DFT results

monoclinic HfO₂ (#14), As at the O position (AsO), charge +2, spin 1/2, on the O site with 3 Hf at a mean 2.08 Å, about C1 symmetry, nucleus: Hf with 6 O at 2.04 to 2.19 Å and 1 As at 2.56 Å, 2.56 Å from the atom with the most spin; PBEsol on HSE06 geometries (remark: this charge is never the stable one; the isotropic part lacks core polarization); isotropic hyperfine coupling constant of ¹⁷⁷Hf: 14.9 MHz; dipolar ¹⁷⁷Hf hyperfine coupling constant T (A∥ = a_iso + 2T): 4.95 MHz